Calculated properties

Within DFT (PBEsol), an aluminum-for-silicon substitution (site 1 of 2) in Ge₃Si₃N₈ in C2, #5 (1 out of 6) is found to have a ΔE_sub of 0.95 eV.

A sheet of Sn3SiS8 in C2/m (1 layer) was studied in MACE-MPA-0+D3(BJ) (machine-learned potential), where its formation energy equals -0.48 eV atom⁻¹.